BeBrCl (Ima2, no. 46) (1/1 superlattice) was studied in PBE+D3(BJ), where its bulk modulus equals 11 GPa.
SnHfGeSiO8 (Cmmm, no. 65) (2/2 superlattice) was studied in MACE-MPA-0 (machine-learned potential), where its bulk modulus equals 210 GPa.